Calculated properties

Within r2SCAN+rVV10, the band of the O-H stretch of weakly hydrogen-bonded OH bonded to two Al (mixed with the O-H stretch of hydrogen-bonded OH bonded to two Al; one mode per cell) at the reacting site after the step O-H* + SiH2Cl2 → O-SiH2Cl* + HCl on surface-hydroxylated α-Al$_2$O$_3$(0001) with bridge-bonded OH at an areal density of 15.3 nm⁻² (1.4 nm² cell) (remark: such values missed their lab check in r2SCAN+rVV10; the product may have lower forms) is found to have a ν̃_harm of 3795 cm⁻¹ and a vibrational wavenumber in the harmonic approximation with hydrogen exchanged for deuterium of 2763 cm⁻¹.
P on Si's site next to Ti on Hf's site in HfSiO4 [I41/amd] (charge -1, spin 1, about Cs symmetry) was studied in HSE, where its net spin magnetization summed over all Hf sites equals 0.02 electrons, its net spin magnetization summed over all O sites equals 0.21 electrons, its net spin magnetization summed over all P sites equals 0.00 electrons, its net spin magnetization summed over all Si sites equals 0.01 electrons and its net spin magnetization summed over all Ti sites equals 1.74 electrons.
Within r²SCAN, interstitial Cl in a non-crystalline In-Ga-Zn mixed oxide (In:Ga:Zn = 1:2:1 by moles of metal) (charge -1, as a chloride ion, with Cl bonded to Zn at 2.31 Å, Zn at 2.78 Å, In at 2.93 Å) (remark: a learned potential made the glass; a lower form exists) is found to have a harmonic frequency of the defect's highest localized mode with the host clamped of 249 cm⁻¹ and a net Bader charge of that chlorine atom of -0.69 e.
The band of the Hf-O stretch of OH bonded to Hf (mixed with the motion of the slab's own bonds; the highest in wavenumber of 3 such; one mode per cell) at the reacting site before the step Hf-O-H* + TiCl4 → Hf-O-TiCl3* + HCl (earlier: HfCl4 binds at O-H and loses Cl as HCl, then H2O replaces the grafted group's Cl with OH, releasing HCl (three times)) on SiO$_2$(101) (α-cristobalite, 4.9 single silanols/nm²) (1.6 nm² cell) was studied in r2SCAN+rVV10 (remark: less sure, as it couples to atoms that were held), where its weight of the assigned motion in the band equals 73 %.
the bcc Mo(110) / 4 atomic planes of CsCl-type NiAl(110) / bcc Mo(110) junction (listed from the bottom up, matched at 6:4:6 surface cells, strained by up to 3.1%, each crystal's close-packed rows turned from the last one's by 16° then 16°) was studied in LAK + Landauer transport (remark: the same calculation in r2SCAN missed its lab check on sharp joins of pure metals; an idealized interface), where its area-normalized resistance equals 2.71 fΩ m², its mean probability of electron backscattering at the interface equals 74.6 % and its area-normalized Landauer conductance equals 0.2758 ×10¹⁵ S/m².
Within r²SCAN, one additional S atom incorporated in an amorphous Ti$_{35}$Al$_{15}$N$_{50}$ matrix (mean over cells) (remark: not checked against measurements; the glass itself settled at a saddle, which makes this unsure; an unconverged hop may be higher; one hop may have a higher saddle; a learned potential made the glass) is found to have a zero-point correction to the activation energy of permeation (from triplet S2 gas) of 0.02 eV.
Within rev-vdW-DF2, RuCl$_2$* + H* → RuCl* + HCl* on RuAl(110) (Al/Ru termination) (remark: the barrier may be too low, as DFT didn't follow the whole path; the saddle is mainly another motion than the bond's breaking) is found to have a ruthenium-chlorine distance in the activated complex (bond being broken) of 3.80 angstrom, a forming Cl-H bond distance at the TS of 1.31 angstrom, a ν‡ (magnitude of the imaginary frequency, fixed slab) of 125 cm⁻¹, a transition-state net Bader charge of the adsorbate of -0.76 e and a ZPE correction to the forward barrier of -0.01 eV.
Within PBEsol on r2SCAN geometries, Ta migration by the interstitial mechanism in HfB2 [P6/mmm] (remark: not checked against measurements; may not be converged with the cell's size; a lower path may be missing) is found to have a formation energy of the highest transition state for Ta migration, referenced to bulk Ta of 16.26 eV.
The nitrogen-carbon pair (N$_{\mathrm{O}}$–C$_{\mathrm{O}}$) in ferroelectric orthorhombic hafnium oxide (in its lowest form at each charge) was studied in DD-r2SCAN (remark: not checked against measurements), where its relaxation volume in charge state +3 with the Fermi level at the valence band maximum equals 6.9 Å³, its relaxation volume of the defect with charge +3, electron chemical potential at the CBM equals 12.3 Å³, its dE_f/dε_∥ ((001) biaxial strain, tension positive, charge state +3, E$_F$ = E$_{VBM}$) equals -72 meV/% and its strain coefficient of the formation energy for uniaxial stress along [100], tension positive, charge state q = +3, E$_F$ = VBM equals -86 meV/%.
An O atom (bonded to 1 H at 0.99 Å, 1 Zn at 2.13 Å, 1 Hf at 2.20 Å and 1 In at 2.37 Å; bonded to the added H; 0.6 Å into the amorphous In3GaZn2O8 from the interface) at an O vacancy with added H (charge +3; 1.1 Å into the amorphous In3GaZn2O8 from the interface) in a stack of a-HfO$_2$-coated a-In$_3$GaZn$_2$O$_8$ was studied in PBEsol ΔSCF on HSE06 geometries (remark: atoms' shifts narrowly missed their lab check; one small model of the interface; includes a wider rearrangement of the stack; atoms move off their sites; the passivant doesn't stay bonded at the defect), where its O 1s BE shift vs. the same atom without the defect equals 1.60 eV, its initial-state component of the O 1s CLS vs. the same atom in the defect-free cell equals 0.97 eV and its ΔE$_B$^final(O 1s), screening term only, vs. the same atom without the defect equals 0.63 eV.
Within HSE06 ΔSCF on r2SCAN+rVV10 geometries, a Cl atom (bonded to Cl) of intact adsorbed Cl2 on bare anatase TiO2(101) (coverage 0.86 per nm²) (remark: not checked against measurements; less sure, as electrons probably drifted into a level that the hole pulls down) is found to have a Cl 2p3/2 core-level shift (CLS) from Cl bonded to Cl in the free Cl$_2$ molecule of -1.16 eV.
Within r2SCAN on r2SCAN+rVV10 geometries, the reaction Si-CH3 + H2S → Si-SH + CH4 of one molecule with one Si-CH3 bond in organosilicate glass (SiCOH) with CH3/Si = 1/3 (Si$_{30}$C$_{10}$O$_{55}$H$_{30}$ model) (at one 1.84 Å bond picked for a low transition state, with the attacked Si bonded to 3 O and 1 C, and the leaving C to 3 H and 1 Si at angles of 109°, 111° and 112° to the bond) (remark: the same calculation in r2SCAN+rVV10 missed its lab check on reaction energies; the glass is a bond-switching model) is found to have an energy of reaction (referenced to the free gas and pristine glass, with the byproduct desorbed to the gas phase, negative when favorable) of -0.59 eV.
The hafnium-calcium pair (Hf$_{\mathrm{Al}}$–Ca$_{\mathrm{Al}}$) in aluminum nitride (in its lowest form at each charge) was studied in DD-r2SCAN (remark: not checked against measurements), where its relaxation volume of the defect with charge 0 equals 19.9 Å³, its strain derivative of the formation energy in charge state 0 under tensile biaxial strain in the (001) plane equals -525 meV/% and its dE_f/dε (uniaxial stress ∥ [100], tensile ε > 0, q = 0) equals -187 meV/%.
A freestanding [001]-oriented nanowire, 1.06 nm in diameter, of titanium trialuminide [No. 139] (D022 structure, 48 atoms per repeat, as Al36Ti12, 300 K, current along the wire) was studied in PBEsol on rescaled r2SCAN geometries (remark: not checked against measurements; partly reconstructed from the ideal cut; functionals differ widely on its moments), where its ballistic conductance G with a rigid -0.2 eV shift of the Fermi level equals 3.76 G₀, its ballistic conductance G with a rigid -0.1 eV shift of the Fermi level equals 4.27 G₀, its ballistic conductance G with a rigid +0.1 eV shift of the Fermi level equals 3.53 G₀ and its ballistic conductance G with a rigid +0.2 eV shift of the Fermi level equals 3.77 G₀.
An iron-for-zirconium substitution (Fe$_{\mathrm{Zr}}$) in zirconia [No. 137] was studied in r²SCAN (remark: this charge state isn't settled), where its minimum Fe–O interatomic distance in charge state -4 equals 1.92 angstrom and its Fe dopant offset from the lattice site at q = -4 equals 1.18 angstrom.
Interstitial P in Ni3Al [Pm-3m] (most stable site, P next to 6 Ni, P taken from PH3 with release of H2) was studied in PBEsol on rescaled r2SCAN geometries (remark: not checked against measurements; run without spin, though r2SCAN would give the crystal moments), where its heat of solution without zero-point correction equals 0.04 eV and its impurity solution energy after r2SCAN zero-point correction equals -0.11 eV.
Within LAK + Landauer transport, Mg at the Σ11 (332)[1$\bar{1}$0] symmetric tilt grain boundary in fcc Cu (substituting for Cu, 0.83 solute atoms per nm²) (remark: the same calculation in r2SCAN missed its lab check on pure metals' clean boundaries; may not be converged) is found to have a change in specific resistance relative to the clean grain boundary of -0.004 fΩ m², an area-normalized resistance of 0.183 fΩ m², a mean probability of electron backscattering at the interface of 17.0 % and an area-normalized Landauer conductance of 0.9299 ×10¹⁵ S/m².
the gas-phase silylation MoCp2Cl2 + SiH4 → Mo(SiH3)CpCl2 + CpH was studied in PBE0-D3(BJ)//ωB97X-D3(BJ) (remark: not checked against measurements; part of the path wasn't followed, so the barrier may be higher), where its H(TS) − H(separated reactants) at 298 K on the singlet (S = 0) surface equals 168.2 kJ mol⁻¹.
A manganese interstitial (Mn$_{\mathrm{i}}$) in alpha-aluminum fluoride (in the growth that favours it most, with chemical potentials relative to the elements of 0 eV for Mn) was studied in r2SCAN with HSE06 band edges (remark: a lower state may be missing; an unsure finite-size correction; the guest may have taken a host atom's site; not checked against measurements), where its defect formation energy at the valence band maximum (q = +4) equals -11.21 eV and its defect formation energy at the valence band maximum (q = +3) equals -10.65 eV.
InSb (F-43m) with Sn on 3.12% of the In sites (4.5×10²⁰ cm⁻³) (periodic array of neutral dopants, at the undoped r2SCAN+rVV10 lattice, no spin-orbit coupling) was studied in LAK on r2SCAN geometries (remark: the same calculation in HSE06 missed its lab check; the Fermi level is uncertain; the sampled k-points may miss some valleys), where its height of the Fermi level above the valence band top equals 1.164 eV and its doping-induced increase in optical bandgap equals 0.894 eV.
B on Si's site next to Mg on Si's site in beta-Si3N4 [P63/m] (charge 0, spin 1/2, about C1 symmetry) was studied in r2SCAN on HSE06 geometries, where its net spin magnetization summed over all B sites equals 0.00 electrons, its net spin magnetization summed over all Mg sites equals 0.00 electrons, its net spin magnetization summed over all N sites equals 0.95 electrons and its net spin magnetization summed over all Si sites equals 0.05 electrons.
The vacancy-nitrogen pair (V$_{\mathrm{B}}$–N$_{\mathrm{B}}$) in h-boron nitride (at the measured lattice, charge 0, spin 1/2, about Cs symmetry) was studied in r2SCAN on HSE06 geometries, where its net spin magnetization summed over all B sites equals 0.01 electrons and its net spin magnetization summed over all N sites equals 0.99 electrons.
The titanium-magnesium pair (Ti$_{\mathrm{Si}}$–Mg$_{\mathrm{Si}}$) in 4H-silicon carbide [No. 186] (4H polytype, charge -1, spin 1/2, on the quasi-cubic site of Si and the quasi-cubic site of Si, about C1 symmetry, nucleus: Mg with 4 C at 2.07 to 2.18 Å, part of the defect, 2.18 Å from the atom with the most spin) was studied in HSE (remark: the isotropic part lacks core polarization), where its principal value of A(²⁵Mg) with the lowest magnitude equals -1.82 MHz, its intermediate-magnitude principal value of the ²⁵Mg hyperfine tensor equals 8.10 MHz and its ²⁵Mg principal hyperfine coupling constant of largest magnitude equals 8.13 MHz.
Within harmonic transition-state theory on r2SCAN+rVV10//rev-vdW-DF2, Al(C$_2$H$_5$)Br* → Al(C$_2$H$_5$)* + Br* on D0₂₃-ZrAl$_3$(110), Al-terminated (remark: the same calculation in rev-vdW-DF2 missed its lab check on barriers) is found to have a log10 of the forward rate constant in s⁻¹ at 200 °C of 11.5, a log10 of the forward rate constant in s⁻¹ at 300 °C of 11.6, a log10 of the forward rate constant in s⁻¹ at 400 °C of 11.8 and a log10 of the backward rate constant in site⁻¹ s⁻¹ at 300 °C and unit coverages of 10.3.
A chromium-for-germanium substitution (Cr$_{\mathrm{Ge}}$) in zinc-blende GeSi [No. 216] (ordered model, charge -1, 3 unpaired electrons, no free-carrier scattering, 1e20 defects/cm³) was studied in HSE06 (partly with r2SCAN force constants) + T-matrix and Boltzmann transport (remark: the same calculation in r2SCAN missed its lab check on dopants that give free carriers; leaves out scattering by the defect's spin or reorientation; rough, as its electronic state depends on the k-points; the real, disordered material conducts heat much less well; rough, as an atom is too loosely held to be harmonic), where its avg. phonon-defect scattering rate (ΔM only, f = 0.5 THz) equals 0.00076 ns⁻¹, its avg. phonon-defect scattering rate (ΔM only, f = 1 THz) equals 0.013 ns⁻¹, its avg. phonon-defect scattering rate (ΔM only, f = 1.5 THz) equals 0.071 ns⁻¹, its avg. phonon-defect scattering rate (ΔM only, f = 2 THz) equals 0.28 ns⁻¹, its avg. phonon-defect scattering rate (ΔM only, f = 3 THz) equals 3.6 ns⁻¹ and its avg. phonon-defect scattering rate (ΔM only, f = 4 THz) equals 10 ns⁻¹.
Within r2SCAN-D4//ωB97X-D3(BJ), the reactant complex of the gas-phase protolysis Ti(NH2)2F2 + NH3 → Ti(NH2)3F + HF (singlet) (remark: not checked against measurements) is found to have a 298 K enthalpy referenced to the isolated reactants of -51.8 kJ mol⁻¹.
Within rev-vdW-DF2, Sc in place of one N atom 2.1 Å below the TiN(100) surface (Sc relaxes off the site) (remark: this method missed its lab check on pure metals; run without spin, though it may be magnetic; metastable, as a structure with a displaced host atom lies over 1 eV lower) is found to have a substitutional energy of Sc in place of N (Sc from bulk Sc, N to NH$_3$ gas − 3/2 H$_2$) of 10.19 eV and a seg. energy (ref. like site at depth 4.3 Å, negative favors this site) of 0.36 eV.
Within ωB97X-D3(BJ), the bimolecular gas-phase exchange SiH(CH$_3$)$_3$ + SiCl(CH$_3$)$_3$ → SiHCl(CH$_3$)$_2$ + Si(CH$_3$)$_4$ is found to have a r(Si–C) of the reacting bond in the first reactant of 1.87 angstrom, a first-reactant Mayer bond order for the Si–C bond that undergoes reaction of 1.11, a net charge on the Si atom in reactant 1 by Hirshfeld partitioning of 0.36 e, a d(Si–Cl) of the reacting bond in the second reactant of 2.08 angstrom, a MBO(Si–Cl) for the reacting bond in the second reactant of 1.09 and a Hirshfeld charge at the Si center of the second reactant of 0.39 e.
The reaction SnCl2(g) + H* → SnHCl2* (insertion in a surface bond) at a surface Ge atom on H-covered Ge(111) (1.25 nm² cell) was studied in HSE06-D3(BJ)//r2SCAN+rVV10 (remark: not checked against measurements), where its forward reaction barrier from the adsorbed state equals 1.36 eV, its apparent activation energy (TS relative to the separated reactants) equals 0.63 eV, its E$_a$,rev equals 1.53 eV and its energetic span of the reaction path (largest rise from any state to a later one) equals 1.36 eV.
Within r²SCAN, the lithium-arsenic pair (Li$_{\mathrm{Ga}}$–As$_{\mathrm{N}}$) in gallium nitride (charge -2, atom: Li with 4 N at 2.00 to 2.59 Å, 1 As at 2.26 Å and 3 Ga at 2.73 Å, part of the defect) is found to have a ground-state Bader charge of Li of 0.82 e.
polar Pca2₁ ZrO$_2$ with cation-site fractions of 6.25% Sc and 3.12% W (stress-free, one quasi-random Zr29Sc2WO64 cell, lowest unconstrained path found for polarization reversal in 32 formula units) was studied in r2SCAN+rVV10 (remark: not checked against measurements), where its barrier height for polarization switching equals 32.0 meV per formula unit.
A surface O atom (bonded to H and 2 La; 0.2 Å above the adsorbate-free surface's top heavy atom) beside reacted XeF2 (split into Xe (with no bond to the surface) and 2 × F (on La)) on hydroxylated hexagonal La$_2$O$_3$(0001) (10.0 OH/nm²) (coverage 0.83 per nm²) was studied in r2SCAN on r2SCAN+rVV10 geometries (remark: one of several forms of this termination; the surface is metastable, as it has a lower form; other products may be lower; a little less sure, as it converged slowly), where its Bader charge on O in the core-hole state, including the charge of the hole equals -0.82 e.